Calculated properties

With r2SCAN+rVV10, we obtain for hydroxylated α-Al2O3(1-102), with 4.1 terminal OH and 4.1 bridging OH per nm², after adsorbing 3.3 HF per nm² (1.22 nm² cell) (remark: the starting surface has a lower form) a mean Bader charge before modification of surface Al bonded to 1 F of the added atoms of 2.60 e, an average Bader charge on surface Al atoms with 1 added F, after surface modification of 2.61 e, an average initial length of the Al–O back bonds left unbroken by the modification, for surface Al atoms that bond to 1 added F of 1.969 Å and a post-modification average Al–O back-bond distance (unbroken bonds) at surface Al sites with 1 added F of 1.919 Å.

With r2SCAN+rVV10, we obtain for rearranged bare-surface C54-TiSi2(001) with 23.0 O atoms per nm² adsorbed (periodic surface cell, 1.57 nm² in area) (remark: a rebuilt layer, which a real surface needn't reach) an initial mean Bader charge on lifted surface Si with 4 bonds to added O of -0.68 e, a mean Bader charge after the modification, lifted surface Si bonded to 4 O of the added atoms of 3.33 e, a d_avg of uncleaved silicon–titanium back bonds before the surface is modified (surface Si subsequently raised and coordinated by 4 added O) of 2.698 Å and an average length of the intact Si–Ti back bonds after surface modification (lifted surface Si bonded to 4 added O) of 2.583 Å.

Calculations on α-MoO3(010) following HCl adsorption on the bare surface to θ = 5.4 nm⁻² (periodic surface cell, 1.29 nm² in area) with r2SCAN+rVV10 (remark: a rebuilt layer, which a real surface needn't reach; the slab may be too thin) yield an initial mean Bader charge on lifted surface Mo with 1 bonds to added Cl of 2.80 e, a mean Bader charge after the modification, lifted surface Mo bonded to 1 Cl of the added atoms of 2.65 e, a d_avg of uncleaved molybdenum–oxygen back bonds before the surface is modified (surface Mo subsequently raised and coordinated by 1 added Cl) of 1.959 Å and an average length of the intact Mo–O back bonds after surface modification (lifted surface Mo bonded to 1 added Cl) of 1.844 Å.

With r2SCAN+rVV10, we obtain for N-covered W(110) at a coverage of 7.1 N atoms/nm², starting from the clean surface (periodic surface cell, 0.85 nm² in area) a mean Bader charge before modification of surface W bonded to 2 N of the added atoms of -0.07 e, an average Bader charge on surface W atoms with 2 added N, after surface modification of 0.78 e, a starting mean length of the surviving W–W back bonds at surface W to which 2 added N will be bonded of 2.717 Å and a post-modification average W–W back-bond distance (unbroken bonds) at surface W sites with 2 added N of 2.768 Å.

With r2SCAN+rVV10, we obtain for GaN(10-10), initially unterminated, after 1.0 N/nm² were exchanged for 3 Br each (periodic surface cell, 0.99 nm² in area) a mean Bader charge before modification of surface Ga bonded to 1 Br of the added atoms of 1.62 e, an average Bader charge on surface Ga atoms with 1 added Br, after surface modification of 1.61 e, an average initial length of the Ga–N back bonds left unbroken by the modification, for surface Ga atoms that bond to 1 added Br of 1.918 Å and a post-modification average Ga–N back-bond distance (unbroken bonds) at surface Ga sites with 1 added Br of 1.941 Å.

With r2SCAN+rVV10, we obtain for initially bare Au(111), after adsorbing 13.7 F per nm² (0.87 nm² cell) (remark: a rebuilt layer, which a real surface needn't reach) a mean Bader charge before modification of surface Au bonded to 1 F of the added atoms of -0.03 e, an average Bader charge on surface Au atoms with 1 added F, after surface modification of 0.25 e, a starting mean length of the surviving Au–Au back bonds at surface Au to which 1 added F will be bonded of 2.906 Å and a post-modification average Au–Au back-bond distance (unbroken bonds) at surface Au sites with 1 added F of 2.917 Å.

Calculations on AlN(0001) with 3 F per 4 outermost Al atoms, after adsorbing 2.0 HF per nm² (periodic surface cell, 1.00 nm² in area) with r2SCAN+rVV10 (remark: a rebuilt layer, which a real surface needn't reach; the polar slab has an unscreened field) yield a mean Bader charge before modification of surface Al bonded to 1 F of the added atoms of 2.52 e, an average Bader charge on surface Al atoms with 1 added F, after surface modification of 2.54 e, a mean back-bond length before the modification step for surface aluminum that takes up 1 added F (only bonds to fluorine and nitrogen that remain intact) of 1.911 Å and a mean back-bond length after the modification step for surface aluminum bearing 1 added F (intact bonds to fluorine and nitrogen only) of 1.871 Å.

With r2SCAN+rVV10, we obtain for Ge(100)-(2×1):Cl (one Cl per dimer atom) with 1.6 O per nm² adsorbed (periodic surface cell, 1.28 nm² in area) (remark: a rebuilt layer, which a real surface needn't reach) a mean Bader charge before modification of surface Ge bonded to 1 O of the added atoms of 0.52 e, an average Bader charge on surface Ge atoms with 1 added O, after surface modification of 1.15 e, a starting mean length of the surviving Ge–Ge back bonds at surface Ge to which 1 added O will be bonded of 2.448 Å and a post-modification average Ge–Ge back-bond distance (unbroken bonds) at surface Ge sites with 1 added O of 2.435 Å.

With r2SCAN+rVV10, we obtain for initially bare rutile GeO2(110), after replacing 5.6 O per nm² by S (periodic surface cell, 1.07 nm² in area) (remark: a rebuilt layer, which a real surface needn't reach; sensitive to the slab's thickness) a mean Bader charge before modification of surface Ge bonded to 1 S of the added atoms of 2.54 e, an average Bader charge on surface Ge atoms with 1 added S, after surface modification of 2.32 e, an average initial length of the Ge–O back bonds left unbroken by the modification, for surface Ge atoms that bond to 1 added S of 1.893 Å and a post-modification average Ge–O back-bond distance (unbroken bonds) at surface Ge sites with 1 added S of 1.889 Å.

With r2SCAN+rVV10, we obtain for Si(100)-p(2×2) + 1.7 I/nm², adsorbed on the bare buckled-dimer surface (periodic surface cell, 1.18 nm² in area) a mean Bader charge before modification of surface Si bonded to 1 I of the added atoms of -0.02 e, an average Bader charge on surface Si atoms with 1 added I, after surface modification of 0.44 e, a starting mean length of the surviving Si–Si back bonds at surface Si to which 1 added I will be bonded of 2.352 Å and a post-modification average Si–Si back-bond distance (unbroken bonds) at surface Si sites with 1 added I of 2.378 Å.

Calculations on an otherwise bare anatase TiO2(001) slab carrying 10.9 adsorbed HF per nm² (periodic surface cell, 1.28 nm² in area) with r2SCAN+rVV10 (remark: a rebuilt layer, which a real surface needn't reach; the starting surface has a lower form) yield a mean Bader charge before modification of surface O bonded to 2 H of the added atoms of -1.10 e, an average Bader charge on surface O atoms with 2 added H, after surface modification of -1.25 e, an average initial length of the O–Ti back bonds left unbroken by the modification, for surface O atoms that bond to 2 added H of 1.968 Å and a post-modification average O–Ti back-bond distance (unbroken bonds) at surface O sites with 2 added H of 1.945 Å.

With r2SCAN+rVV10, we obtain for initially bare Ru(10-10), after adsorbing 6.5 S per nm² (0.92 nm² cell) (remark: r2SCAN+rVV10's magnetism here may be an artefact) a mean Bader charge before modification of surface Ru bonded to 1 S of the added atoms of -0.04 e, an average Bader charge on surface Ru atoms with 1 added S, after surface modification of 0.14 e, a starting mean length of the surviving Ru–Ru back bonds at surface Ru to which 1 added S will be bonded of 2.637 Å and a post-modification average Ru–Ru back-bond distance (unbroken bonds) at surface Ru sites with 1 added S of 2.650 Å.

Calculations on SrTiO3(001) (tetragonal, SrO-terminated), bare before adsorption of 2.5 HF per nm² (periodic surface cell, 1.21 nm² in area) with r2SCAN+rVV10 yield a mean Bader charge before modification of surface Sr bonded to 1 F of the added atoms of 1.61 e, an average Bader charge on surface Sr atoms with 1 added F, after surface modification of 1.64 e, an average initial length of the Sr–O back bonds left unbroken by the modification, for surface Sr atoms that bond to 1 added F of 2.671 Å and a post-modification average Sr–O back-bond distance (unbroken bonds) at surface Sr sites with 1 added F of 2.732 Å.

With r2SCAN+rVV10, we obtain for diamond(111), with one H on each top C atom, after adsorbing 4.6 H per nm² (periodic surface cell, 0.88 nm² in area) (remark: a rebuilt layer, which a real surface needn't reach) a mean Bader charge before modification of surface C bonded to 1 H of the added atoms of 0.01 e, an average Bader charge on surface C atoms with 1 added H, after surface modification of 0.03 e, a starting mean length of the surviving C–C back bonds at surface C to which 1 added H will be bonded of 1.535 Å and a post-modification average C–C back-bond distance (unbroken bonds) at surface C sites with 1 added H of 1.517 Å.

Calculations on Br-covered Mo(100) at a coverage of 1.3 Br atoms/nm², starting from the clean surface (periodic surface cell, 0.79 nm² in area) with r2SCAN+rVV10 (remark: a rebuilt layer, which a real surface needn't reach; r2SCAN+rVV10's magnetism here may be an artefact) yield a mean Bader charge before modification of surface Mo bonded to 1 Br of the added atoms of -0.10 e, an average Bader charge on surface Mo atoms with 1 added Br, after surface modification of 0.04 e, a starting mean length of the surviving Mo–Mo back bonds at surface Mo to which 1 added Br will be bonded of 2.713 Å and a post-modification average Mo–Mo back-bond distance (unbroken bonds) at surface Mo sites with 1 added Br of 2.827 Å.

Calculations on H adsorbed on clean GaAs(110), coverage 11.8 nm⁻² (periodic surface cell, 1.35 nm² in area) with r2SCAN+rVV10 (remark: a rebuilt layer, which a real surface needn't reach) yield a mean Bader charge before modification of surface Ga bonded to 1 H of the added atoms of 0.68 e, an average Bader charge on surface Ga atoms with 1 added H, after surface modification of 0.89 e, an average initial length of the Ga–As back bonds left unbroken by the modification, for surface Ga atoms that bond to 1 added H of 2.416 Å and a post-modification average Ga–As back-bond distance (unbroken bonds) at surface Ga sites with 1 added H of 2.461 Å.